Computed values

| Crystal | Theory | Remark | Valence offset (film less substrate) [eV] | Conduction offset (film less substrate) [eV] |
|---|---|---|---|---|
| SrMg₂As₂(0001)/La₂Zr₂O₇(110) stack | r²SCAN+rVV10 with HSE06 band edges | - | 3.49 | -0.199 |
| CaSO₄(100)/V₂O₅(001) stack | r²SCAN+rVV10 with HSE06 band edges | - | 1.39 | 6.77 |
| hexagonal GaN(11-20)/BeSe(110) stack | r²SCAN+rVV10 with HSE06 band edges | - | -1.33 | -1.47 |
| BaF₂(111)/Xe(111) stack | r²SCAN+rVV10 with HSE06 band edges | - | -0.886 | 0.979 |
| La₂Hf₂O₇(110)/AlP(110) stack | r²SCAN+rVV10 with HSE06 band edges | - | -2.21 | 1.43 |
| cubic ZnS(110)/Ge₂Sb₂Te₅(0001) stack | r²SCAN+rVV10 with HSE06 band edges | - | -1.85 | 1.22 |
| MgO₂H₂(0001)/trigonal SiO₂(10-10) stack | r²SCAN+rVV10 with HSE06 band edges | - | -0.105 | -1.43 |
| I4/mmm Pr2O2Te(103) on F-43m InP(110) | r²SCAN+rVV10 with HSE06 band edges | 4f levels left out | 0.260 | 1.12 |
| P4/nmm LaCuOS(001) on P-3m1 ZrSe2(0001) | r²SCAN+rVV10 with HSE06 band edges | - | 0.0677 | 2.08 |
| La₂O₂S(0001)/LaBr₃(10-10) stack | r²SCAN+rVV10 with HSE06 band edges | - | 2.14 | 1.82 |
| Fm-3m CaF2(110) on Pnnm CaBr2(110) | r²SCAN+rVV10 with HSE06 band edges | - | -0.856 | 2.75 |
| LiCl(100)/As₂Te₃(201) stack | r²SCAN+rVV10 with HSE06 band edges | - | -2.95 | 4.28 |
| MoO₃(100)/ScF₃(110) stack | r²SCAN+rVV10 with HSE06 band edges | - | 1.78 | -3.80 |
| MgI₂(01-11)/Si₃Ge(112) [diamond structure (110)] stack | r²SCAN+rVV10 with HSE06 band edges | - | -1.35 | 1.97 |
| NaCl(100)/KZnF₃(100) stack | r²SCAN+rVV10 with HSE06 band edges | - | 0.613 | 0.921 |
| SrO(100)/BeSe(100) stack | r²SCAN+rVV10 with HSE06 band edges | - | -1.94 | -0.501 |
| Ar(111)/K₂S₃(110) stack | r²SCAN+rVV10 with HSE06 band edges | - | -6.54 | 1.50 |
| CsF(100)/rhombohedral BaTiO₃(11-20) stack | r²SCAN+rVV10 with HSE06 band edges | - | -2.16 | 1.52 |
| BaF₂(110)/PbSe(110) stack, fit 2 | r²SCAN+rVV10 with HSE06 band edges | - | -4.63 | 3.89 |
| SrO(100)/LiRhO₂(0001) stack | r²SCAN+rVV10 with HSE06 band edges | - | -0.266 | 1.13 |
| LiF(100)/RbO(011) stack | r²SCAN+rVV10 with HSE06 band edges | - | -6.57 | 1.78 |
| Pm-3m KZnF3(110) on P42/mnm ZnF2(100) | r²SCAN+rVV10 with HSE06 band edges | - | 0.496 | 0.721 |
| ZnP₂(001)/La₂O₂Se(0001) stack | r²SCAN+rVV10 with HSE06 band edges | - | 0.760 | -0.377 |
| AlPO₄(10-10)/Nb₂O₅(100) stack | r²SCAN+rVV10 with HSE06 band edges | - | -3.06 | 0.674 |
| hexagonal BN(0001)/AcOCl(001) stack | r²SCAN+rVV10 with HSE06 band edges | - | 0.892 | 0.718 |
| RbF(100)/Rb₂Se₃(110) stack, fit 2 | r²SCAN+rVV10 with HSE06 band edges | - | -3.42 | 2.78 |
| CaS(100)/Cu₃TaS₄(100) stack | r²SCAN+rVV10 with HSE06 band edges | - | 0.431 | 0.979 |
| Pm-3m SrMnO3(100) on C2/c K2PaF7(11-1) | r²SCAN+rVV10 with HSE06 band edges | - | 2.37 | -1.60 |
| Fm-3m LiCl(100) on Pm-3m K3AuO(110), fit 2 | r²SCAN+rVV10 with HSE06 band edges | - | -4.22 | 2.27 |
| CaI₂(0001)/Fe₂O₃(0001) stack | r²SCAN+rVV10 with HSE06 band edges | - | -1.13 | -0.296 |
| Pcca BiGaO3(100) on P41212 SiO2(001) | r²SCAN+rVV10 with HSE06 band edges | - | 2.03 | -2.59 |
| Fm-3m MgO(100) on P-4m2 AlGaAs2(100) [zincblende (110)] | r²SCAN+rVV10 with HSE06 band edges | - | -3.15 | 1.79 |